DFT results

According to r2SCAN, NdNbO$_4$ (neodymium niobate) [C2/c] has a n(Nd 5d) per atom summed over filled states of 1.1, a normalized first moment of the occupied Nd 5d projected density of states about the VBM of -2.71 eV, a n(Nb 4d) per atom summed over filled states of 2.6, a normalized first moment of the occupied Nb 4d projected density of states about the VBM of -3.24 eV, a n(O 2p) per atom summed over filled states of 4.8 and a normalized first moment of the occupied O 2p projected density of states about the VBM of -1.96 eV.

According to r2SCAN+rVV10, Tl$_2$Sn$_3$Cl$_8$ [C2/m] has a n(Cl 3p) per atom summed over filled states of 5.4 and a normalized first moment of the occupied Cl 3p projected density of states about the VBM of -2.72 eV.

At the r2SCAN level, La$_2$YNi$_4$Ga$_2$ [C2/m] shows a n(Ni 3d) per atom summed over filled states of 8.9, an E$_F$-referenced center of mass of the occupied Ni 3d partial DOS of -1.94 eV, a n(Ga 4s) per atom summed over filled states of 1.2, an E$_F$-referenced center of mass of the occupied Ga 4s partial DOS of -7.01 eV, a n(Ga 4p) per atom summed over filled states of 2.5 and an E$_F$-referenced center of mass of the occupied Ga 4p partial DOS of -2.75 eV.

According to r2SCAN+rVV10, C$_{16}$H$_{14}$Ag$_2$CuN$_6$ [C2/c] has a n(N 2p) per atom summed over filled states of 3.7, a normalized first moment of the occupied N 2p projected density of states about the VBM of -4.19 eV, a n(H 1s) per atom summed over filled states of 0.7 and a normalized first moment of the occupied H 1s projected density of states about the VBM of -5.78 eV.

According to r2SCAN+rVV10, Cs$_3$Mg$_2$PaS$_6$ [C2/m] has a n(Cs 5p) per atom summed over filled states of 5.9, a normalized first moment of the occupied Cs 5p projected density of states about the VBM of -8.05 eV, a n(Pa 6d) per atom summed over filled states of 2.7, a n(Pa 5f) per atom summed over filled states of 1.7, a normalized first moment of the occupied Pa 5f projected density of states about the VBM of -0.72 eV and a n(S 3p) per atom summed over filled states of 5.0.

According to r2SCAN, Ti$_4$AlC$_2$Sb [P$\bar{6}$m2] has a n(Sb 5s) per atom summed over filled states of 1.6, an E$_F$-referenced center of mass of the occupied Sb 5s partial DOS of -10.40 eV and a n(Sb 5p) per atom summed over filled states of 3.5.

According to r2SCAN+rVV10, SbSeCl$_9$ [P2$_1$/m] has a n(Sb 5s) per atom summed over filled states of 1.3, a normalized first moment of the occupied Sb 5s projected density of states about the VBM of -10.14 eV, a n(Sb 5p) per atom summed over filled states of 2.2, a n(Se 4p) per atom summed over filled states of 3.0, a n(Cl 3p) per atom summed over filled states of 5.3 and a normalized first moment of the occupied Cl 3p projected density of states about the VBM of -1.70 eV.

According to r2SCAN, Ac$_2$MnScS$_6$ [P2$_1$/c] has a n(S 3p) per atom summed over filled states of 4.7 and a normalized first moment of the occupied S 3p projected density of states about the VBM of -2.40 eV.

At the r2SCAN level, AgPdPt$_2$O$_6$ [Cmmm] shows a n(Ag 4d) per atom summed over filled states of 9.6, an E$_F$-referenced center of mass of the occupied Ag 4d partial DOS of -2.62 eV, a n(Pd 4d) per atom summed over filled states of 8.5, an E$_F$-referenced center of mass of the occupied Pd 4d partial DOS of -2.63 eV, a n(Pt 5d) per atom summed over filled states of 7.6 and an E$_F$-referenced center of mass of the occupied Pt 5d partial DOS of -4.22 eV.

According to r2SCAN, Y$_5$PtIn$_2$ [Pbam] has a n(In 5p) per atom summed over filled states of 2.6 and an E$_F$-referenced center of mass of the occupied In 5p partial DOS of -1.50 eV.

At the r2SCAN+rVV10 level, LaSnTe3 [C2/m] shows a n(La 5d) per atom summed over filled states of 1.9, a n(La 4f) per atom summed over filled states of 0.2, a normalized first moment of the occupied La 4f projected density of states about the VBM of -1.48 eV, a n(Sn 5s) per atom summed over filled states of 1.8, a normalized first moment of the occupied Sn 5s projected density of states about the VBM of -6.26 eV and a n(Sn 5p) per atom summed over filled states of 2.0.

At the r2SCAN+rVV10 level, C4H5AgN4S2 [P-1] shows a n(H 1s) per atom summed over filled states of 0.6, a normalized first moment of the occupied H 1s projected density of states about the VBM of -6.83 eV, a n(S 3p) per atom summed over filled states of 4.4 and a normalized first moment of the occupied S 3p projected density of states about the VBM of -2.67 eV.

At the r2SCAN+rVV10 level, Cs$_3$ErSc$_2$Te$_6$ [C2/m] shows a n(Te 5p) per atom summed over filled states of 4.9 and a normalized first moment of the occupied Te 5p projected density of states about the VBM of -1.90 eV.

According to r2SCAN+rVV10, PbIn$_2$GaBr$_5$ [Cmc2$_1$] has a n(Ga 4s) per atom summed over filled states of 1.9, a normalized first moment of the occupied Ga 4s projected density of states about the VBM of -3.42 eV, a n(Ga 4p) per atom summed over filled states of 0.9, a n(Br 4p) per atom summed over filled states of 5.3 and a normalized first moment of the occupied Br 4p projected density of states about the VBM of -2.63 eV.

According to r2SCAN, SrAg$_6$P$_2$ [P4/mmm] has a n(Ag 4d) per atom summed over filled states of 9.9, an E$_F$-referenced center of mass of the occupied Ag 4d partial DOS of -4.75 eV, a n(P 3p) per atom summed over filled states of 4.1 and an E$_F$-referenced center of mass of the occupied P 3p partial DOS of -3.61 eV.

At the r2SCAN+rVV10 level, C$_8$H$_{20}$S$_2$Si$_2$ [P$\bar{1}$] shows a n(Si 3p) per atom summed over filled states of 1.9, a n(C 2p) per atom summed over filled states of 3.6, a normalized first moment of the occupied C 2p projected density of states about the VBM of -4.77 eV, a n(H 1s) per atom summed over filled states of 0.6, a normalized first moment of the occupied H 1s projected density of states about the VBM of -5.13 eV and a n(S 3p) per atom summed over filled states of 4.2.

At the r2SCAN level, Ca$_3$Y$_2$TaN$_6$ [C2/m] shows a n(Y 4d) per atom summed over filled states of 1.4, an E$_F$-referenced center of mass of the occupied Y 4d partial DOS of -1.87 eV, a n(Ta 5d) per atom summed over filled states of 2.7, an E$_F$-referenced center of mass of the occupied Ta 5d partial DOS of -2.63 eV, a n(N 2p) per atom summed over filled states of 4.4 and an E$_F$-referenced center of mass of the occupied N 2p partial DOS of -1.54 eV.

According to r2SCAN+U, Ac$_2$FeRhO$_6$ [P2$_1$/c] has a n(Ac 5f) per atom summed over filled states of 0.4, a normalized first moment of the occupied Ac 5f projected density of states about the VBM of -3.53 eV, a n(O 2p) per atom summed over filled states of 4.8 and a normalized first moment of the occupied O 2p projected density of states about the VBM of -3.51 eV.

At the r2SCAN level, Eu3Mg5Ge5 [Pnma] shows a n(Eu 5d) per atom summed over filled states of 1.8, an E$_F$-referenced center of mass of the occupied Eu 5d partial DOS of -3.22 eV, a n(Eu 4f) per atom summed over filled states of 6.9, an E$_F$-referenced center of mass of the occupied Eu 4f partial DOS of -0.48 eV, a n(Ge 4s) per atom summed over filled states of 1.5 and an E$_F$-referenced center of mass of the occupied Ge 4s partial DOS of -8.88 eV.

At the r2SCAN level, Cd(NO$_3$)(OH) [P2$_1$/c] shows a n(Cd 4d) per atom summed over filled states of 10, a normalized first moment of the occupied Cd 4d projected density of states about the VBM of -5.94 eV, a n(N 2p) per atom summed over filled states of 1.8, a normalized first moment of the occupied N 2p projected density of states about the VBM of -7.73 eV, a n(H 1s) per atom summed over filled states of 0.3 and a normalized first moment of the occupied H 1s projected density of states about the VBM of -5.28 eV.

According to r2SCAN, Ba$_4$LaTa$_{10}$O$_{30}$ [Imm2] has a n(Ta 5d) per atom summed over filled states of 2.3, an E$_F$-referenced center of mass of the occupied Ta 5d partial DOS of -6.96 eV, a n(O 2p) per atom summed over filled states of 4.9 and an E$_F$-referenced center of mass of the occupied O 2p partial DOS of -5.65 eV.

At the r2SCAN level, SrInNbO5 [C2/c] shows a n(In 5s) per atom summed over filled states of 0.5, a normalized first moment of the occupied In 5s projected density of states about the VBM of -4.85 eV, a n(In 5p) per atom summed over filled states of 0.7, a normalized first moment of the occupied In 5p projected density of states about the VBM of -2.90 eV, a n(Nb 4d) per atom summed over filled states of 2.5 and a normalized first moment of the occupied Nb 4d projected density of states about the VBM of -3.47 eV.

According to r2SCAN, DyNiSb$_2$ [P4/nmm] has a n(Sb 5p) per atom summed over filled states of 3.5 and an E$_F$-referenced center of mass of the occupied Sb 5p partial DOS of -3.40 eV.

According to r2SCAN+rVV10, ordered In$_{0.5}$Al$_{0.5}$Sb [P$\bar{4}$m2] has a n(In 5s) per atom summed over filled states of 1.1, a normalized first moment of the occupied In 5s projected density of states about the VBM of -5.93 eV, a n(In 5p) per atom summed over filled states of 1.9, a n(Al 3p) per atom summed over filled states of 1.9, a n(Sb 5s) per atom summed over filled states of 1.4 and a normalized first moment of the occupied Sb 5s projected density of states about the VBM of -9.44 eV.